Computed values

oxygen interstitial close to the amorphous ZrO2/amorphous Al2O3 interface, z = 3.2 Å into a-ZrO2 (z = 0 at interface 2), nearest bonded atoms 2 O at q = +2 and 3 Zr at q = -2
functional: r2SCAN meta-GGA
remark: one site in one model; the same calculation in HSE06 missed its lab check
trap energy ET − EV for the 0/-2 transition, with respect to the a-ZrO2 valence band: 1.03 eV

V_O with added N near the a-ZrO2/a-SiO2 interface, a-ZrO2 side of interface 1, d = 1.2 Å
functional: HSE06 hybrid DFT
remark: one site in one model; a metastable level; the defect moves or rebonds away from this site; includes a wider rearrangement of the stack; an unsure charge correction; this method missed its lab check
trap energy ET − EV for the +4/+3 transition, with respect to the a-ZrO2 valence band: 3.25 eV
trap energy ET − EV for the +3/+2 transition, with respect to the a-ZrO2 valence band: 2.22 eV